Computed values

Task: estimate the PBEsol on r2SCAN+rVV10 geometries result for a free-standing (110) slab of tetragonal (P42/nmc) HfO₂ with 4 cation layers (indices w.r.t. 3.6×3.6×5.2 Å cell, O swapped for 2 F on both sides, 2× per side per 26 Å²) (remark: not checked against measurements).
Answer: energy of the uncleaved crystal above the bulk monoclinic phase (space group P21/c) 134.8 meV per cation

Task: estimate the LAK on r2SCAN geometries result for an O atom (bonded to 3 In; 3.34 Å from the defect) at interstitial H (charge +1; as a hydroxyl; nearest metals Ga at 2.5 Å, In at 2.7 Å, In at 2.8 Å, Ga at 3.1 Å and In at 3.1 Å) in a-InGaZnO₄ (remark: such values missed their lab check; a learned potential made the glass).
Answer: ¹⁷O NMR quadrupolar coupling parameter C_Q 4.40 MHz

Q: What does DFT (r2SCAN) give for an O atom (bonded to 1 In and 2 Ga; 2.71 Å from the defect) at interstitial H (charge -1; as H on metal; nearest metals Zn at 1.8 Å, In at 1.8 Å, Ga at 2.5 Å, Ga at 3.1 Å and In at 3.2 Å) in amorphous In-Ga-Zn oxide (In:Ga:Zn = 2:2:1) (remark: not checked against measurements; a learned potential made the glass; usually not the lowest form at this charge; without the cell's charged background, about 0.2 eV higher per unit of positive charge; with the core hole its sign may differ)?
A: The initial-state O 1s core-level binding energy shift relative to the O average in the defect-free film is -0.07 eV and the initial-state chemical shift of the O 1s XPS binding energy from the same atom's defect-free value is -0.05 eV.

Q: What does HSE06 on r2SCAN geometries give for an O atom (bonded to 3 In and 1 Ga; 3.20 Å from the defect) at an O vacancy (charge +2; the missing O was bonded to 3 In and 1 Ga; nearest metals In at 2.4 Å, In at 2.4 Å, In at 2.7 Å, Ga at 3.0 Å and Ga at 3.5 Å) in amorphous In-Ga oxide (In:Ga = 3:1) (remark: such values missed their lab check; a learned potential made the glass; includes a lasting rearrangement of the glass)?
A: The ¹⁷O NMR quadrupolar coupling parameter C_Q is -3.01 MHz.

Q: What does r2SCAN-D4//ωB97X-D3(BJ) give for the electron-impact fragmentation of HNCO gas into the cation HNC⁺ and the atomic anion O⁻ (parent molecule: isocyanic acid) (remark: not checked against measurements)?
A: The thermochemical onset at 0 K is 16.52 eV.

Q: What does B2GP-PLYP-D3(BJ)//ωB97X-D3(BJ) give for the reaction TeOCl(g) + e⁻ → TeO⁺(g) + Cl(g) + 2e⁻ (remark: not checked against measurements)?
A: The thermochemical onset at 0 K is 11.55 eV.

Task: estimate the optB88-vdW//rev-vdW-DF2 result for CH₃ adlayer on the Hf/N-terminated HfN(100) surface (cell cross-section 1.03 nm^2) (remark: not checked against measurements).
Answer: mean energy of adsorption per adsorbed species at 1.0 nm⁻² (more negative = stronger binding, zero = unbound) -2.55 eV, mean energy of adsorption per adsorbed species at 2.9 nm⁻² (more negative = stronger binding, zero = unbound) -2.56 eV, mean energy of adsorption per adsorbed species at 4.9 nm⁻² (more negative = stronger binding, zero = unbound) -2.57 eV, mean energy of adsorption per adsorbed species at 5.8 nm⁻² (more negative = stronger binding, zero = unbound) -2.50 eV, mean energy of adsorption per adsorbed species at 7.8 nm⁻² (more negative = stronger binding, zero = unbound) -2.39 eV and mean energy of adsorption per adsorbed species at 8.8 nm⁻² (more negative = stronger binding, zero = unbound) -2.32 eV

Q: What does LAK on r2SCAN geometries give for an O atom (neighbours Zn at 1.94 Å (which has 4 O), Zn at 2.05 Å (5 O), In at 2.09 Å (5 O), In at 2.24 Å (5 O); 2.53 Å from the defect) at interstitial H (charge -1; as H on metal; nearest metals Zn at 1.6 Å, Zn at 1.8 Å, In at 2.2 Å, Zn at 2.6 Å and Zn at 3.4 Å) in amorphous In-Zn oxide (In:Zn = 1:3) (remark: such values missed their lab check; a learned potential made the glass; usually not the lowest form at this charge; includes a lasting rearrangement of the glass)?
A: The ¹⁷O NMR quadrupolar coupling parameter C_Q is -2.19 MHz and the ηQ is 0.33.